First-principles data

formula; space group; case; method; result
GeBi2Te4; -; two-dimensional crystal, ε_biax = +6% in plane; DFT (PBE); "mean NN distance 3.101 angstrom; separation of the outermost nuclei along the surface normal 10.71 angstrom; smallest first-neighbour distance of tellurium 2.943 angstrom; longest Te–neighbour distance in the first coordination sphere 3.440 angstrom"
rock-salt CaTe; Fm-3m; +2% uniaxial strain along [001]; DFT (PBEsol); "strain energy 3.142 meV per atom; stress along the uniaxial loading direction (positive for tension) 1.594 GPa"
Fe2CoPt3Ni2; Pmm2; (001) plane strained biaxially by +0.5%; DFT (PBEsol); "longest Pt–neighbour distance in the first coordination sphere 2.644 angstrom; out-of-plane strain normal to (001) -0.534 %"
ScGeSbTe4; I-4m2; -; DFT-LDA; calculated bandgap 0.00 eV